monoclinic GeSi11 (C2) (+0.75% [100]/[010] shear strain) was studied in DFT (r2SCAN), where its hole mass (harmonic mean over directions) equals 0.216 m_e, its energy relative to the unstrained cell equals 0.294 meV/atom and its shear stress equals 0.612 GPa.